Calculated properties

| Crystal | Symmetry | System | Functional | Result |
|---|---|---|---|---|
| Sn4S7Se | P3m1 | +4.5% uniaxial strain along [0001] | PET-OMat-S+D3(BJ) (machine-learned potential) | strain energy E_s 3.367 meV/atom; applied uniaxial stress (σ > 0 for tension) 1.089 GPa |
| In6GaN2As5 | R3m | - | PBEsol | ΔE_f 0.01 eV atom⁻¹ |
| ScGa2AlO6 (scandium gallium aluminum oxide) | R3 | - | revTPSS | cell volume per atom 10.1 Å³ per atom |
| Li2MnF6 (lithium manganese fluoride) | P42/mnm | -1.6% equibiaxial strain in (001) | PBEsol | max. atomic spin moment m_s 2.697 Bohr magnetons; strain energy E_s 2.871 meV/atom; average in-plane stress (tensile positive) -2.110 GPa |